First-principles data

Crystal & Symmetry & Theory & Result \\
\hline
Pd8AgSe2 & Cm & DFT (r2SCAN) & average Pd Bader charge -0.01 e; average Ag Bader charge 0.13 e; average Se Bader charge -0.04 e \\
Ca₂SiO₄ & C2/c, #15 & DFT (r2SCAN) & average Ca Bader charge 1.60 e; average Si Bader charge 3.30 e; average O Bader charge -1.63 e \\
Mg7Ag2Zn2 & Imm2 & DFT (r2SCAN) & average Mg Bader charge 1.40 e; average Ag Bader charge -2.43 e; average Zn Bader charge -2.46 e \\
C11H12Cl2N2S2 & Fdd2 & r2SCAN+rVV10 & average C Bader charge 0.13 e; average H Bader charge 0.20 e; average N Bader charge -1.38 e; average S Bader charge 0.24 e; average Cl Bader charge -0.78 e \\